crystal, case, functional, remark, Hf–N distance between the reacting atoms in the transition state [angstrom], Hf–Ru distance between the reacting atoms in the transition state [angstrom], N–Ru distance between the reacting atoms in the transition state [angstrom]
clean (0001) surface of ruthenium, "reaction Hf(NMe2)4 → Hf(NMe2)3* + NMe2* (Hf(NMe2)4 = tetrakis(dimethylamido)hafnium) at a full inhibitor layer of butanal (bound by butanal → C4H7O* + ½ H2; 3.8 per nm²), less one molecule per cell,, 1.57 nm² cell", r²SCAN+rVV10, "the inhibitors move aside, over an unknown barrier", 3.38, 4.35, 2.92